Simulation summary

Crystal  Case  Functional  Remark  Minimum segregation energy over all sites, relative to a substitutional site in bulk TaN (negative if bound) [eV]
Cu_Ta at the (112̄2) twin boundary of WC-type TaN  solute coverage of one atom per 0.84 nm²  PBEsol  not checked against measurements; the solute relaxes over 1 Å off that site  -2.03